Calculated properties

Crystal; Space group; System; experiment; Method; Remark; Result
YAu8Sc7S16; R-3m, rhombohedral; -; -; r2SCANh; -; E_f -1.45 eV atom⁻¹
Tl4CdNb2O8; C2/m, monoclinic; -; -; HSE06; -; magnetic moment per atom 0.00 μB/atom
SbTeBr; Pnma; (103) surface; -; r2SCAN+D4; perhaps lowered by a distortion; surface energy per unit area 0.21 J/m²
LiIrMo3O8; P63mc; (11-20) surface; -; r2SCAN+U; -; surface energy per unit area 1.53 J/m²
ZnP2N4; I-42d, tetragonal; -; -; r2SCAN; -; atomic volume 9.7 A^3/atom
HgGa2Si6Se2; R-3m, rhombohedral; carriers: electrons; -; HSE06 with spin-orbit coupling where it matters, over all directions; -; conduction-band effective mass 0.33 m0
GeOF2; P3121; -; -; HSE06; -; atomic volume 16.3 A^3/atom
MnTe; P4/nmm; -; MnTe (NiAs type, P63/mmc): ordered moment 5 μB (for Mn); r2SCAN+rVV10; -; "largest atom-resolved magnetic moment 4.19 μB; magnetisation μ_0M 0.00 T; energy change from FM to the most stable non-FM ordering -340 meV per magnetic atom"
GeOsS; Pmn2_1, orthorhombic; temperature: 300, mass of: Ge, mass: 32.0; -; Boltzmann equation in r2SCAN+rVV10, with Ge's mass set to 32; -; "off-diagonal share of the phonon thermal conductivity at 300 K from r2SCAN Boltzmann transport with one atomic species assigned a different mass 0.00 %; four-phonon contribution to the total scattering rate of heat-carrying phonons at 300 K with one element's mass modified (BTE, r2SCAN) 2.0 %; Λ_50 at 300 K (phonon BTE, r2SCAN, mass of one element changed) 107.3 nm; κ_ph,a (300 K, r2SCAN BTE, modified mass for one atomic species) 31.90 W/(m K); κ_l,b (300 K, BTE, r2SCAN, mass substitution on one element) 27.51 W/(m K); lattice thermal conductivity along the c axis at 300 K (BTE, r2SCAN, one element's mass modified) 28.03 W/(m K)"
CsMgH3; Pmmn, orthorhombic; temperature: 300; -; r2SCAN; -; "max. principal κ_L (300 K, BTE, r2SCAN) 2.96 W/(m K); Tr(κ_L)/3 of the isotopically pure material at 300 K (BTE, r2SCAN functional) 2.45 W/(m K); four-phonon contribution to the total scattering rate of heat-carrying phonons at 300 K (BTE, r2SCAN) 12.0 %; Λ_50 at 300 K (phonon BTE, r2SCAN) 50.5 nm; BTE-calculated LTC along the a axis at 300 K using r2SCAN 2.25 W/(m K); b-axis lattice thermal conductivity at 300 K from the Boltzmann transport equation with r2SCAN 2.96 W/(m K)"
HoV6Sn6; P6/mmm, hexagonal; -; -; r2SCAN; -; lowest principal value of ρ_e-ph at 300 K from the r2SCAN functional 70.50 μΩ·cm
Ca2NiPdO6; C2/m, monoclinic; -; -; r2SCAN; -; atomic volume 10.6 A^3/atom
LiCu2VS4; P-42m, tetragonal; temperature: 300; -; Boltzmann equation in PET-MAD, on a structure that the potential relaxed and DFT didn't; -; "off-diagonal share of the lattice thermal conductivity at 300 K in an MLIP-based BTE calculation 1.07 %; 4-phonon scattering normalised by total scattering for heat-transporting modes at 300 K (phonon Boltzmann equation, MLFF) 14.9 %; phonon mean-free-path at a normalised accumulated thermal conductivity of 0.5 at 300 K (Peierls–Boltzmann equation, ML interatomic potential) 82.0 nm; a-axis lattice thermal conductivity at 300 K (BTE, machine-learned potential) 10.19 W/(m K); lattice contribution to the thermal conductivity along b at 300 K (Boltzmann transport, ML interatomic potential) 10.19 W/(m K); lattice thermal conductivity along the c axis at 300 K (BTE, MLIP) 3.45 W/(m K)"
CaTi2O5; Pmmn; (011) surface; -; r2SCAN; -; surface energy per unit area 0.99 J/m²
Mg9Si5; P63/m; -; -; r2SCAN; -; incompressibility 62 GPa
RbBa3O2; P21/m; -; -; r2SCAN; -; "shear modulus G 3 GPa; tensile modulus 8 GPa"
Pb2GeTa4O13; P1, triclinic; temperature: 300; -; r2SCAN; -; phonon thermal conductivity along the c axis at 300 K from r2SCAN Boltzmann transport calculations 1.57 W/(m K)
CoCu3Be4; Im-3m, cubic; -; -; r2SCAN; -; atomic volume 9.3 A^3/atom
SiO2; P4_2/n, tetragonal; -; SiO2 (phase not stated): bulk modulus 38 GPa (silica); r2SCAN; -; incompressibility 126 GPa
Ba2CdTaO6; Fm-3m, cubic; -; -; r2SCAN+rVV10; -; "spin polarization of the current (negative for minority spin) 0.00 %; Fermi velocity (RMS average) 3.71 10⁵ m/s; lowest plasma frequency ω_p along any direction 3.03 eV; product of bulk resistivity and electron mean free path 20.4 10⁻¹⁶ Ω m²; resistivity × electron MFP, best axis 20.4 10⁻¹⁶ Ω m²; ρ_0λ along the worst transport axis 20.4 10⁻¹⁶ Ω m²"
W5PtC4; P-6m2, hexagonal; -; -; time-dependent r2SCAN; -; main EELS peak energy (TDDFT) 28.0 eV
Na4GaVO4; R-3m, rhombohedral; -; -; r2SCAN+U; -; incompressibility 59 GPa
ScSiSe3; P-31m, trigonal; -; -; TASK; -; calculated TASK band gap indirectness (E_dir − E_g) 0.00 eV
BaWRe2N6; Amm2, orthorhombic; -; -; r2SCAN; -; "lowest principal value of ρ_e-ph at 300 K from the r2SCAN functional 108.68 μΩ·cm; ρ_max/ρ_min over crystal directions in r2SCAN 1.60; phonon-limited resistivity at 77 K from the Ziman formula (r2SCAN) 16.47 μΩ·cm; temperature coefficient of resistivity (TCR) due to electron-phonon scattering at 300 K, calculated with r2SCAN 0.447 % per K; electron transport lifetime τ_tr at 300 K (Drude model, r2SCAN) 6.7 fs; ħω_p (r²SCAN) 2.26 eV"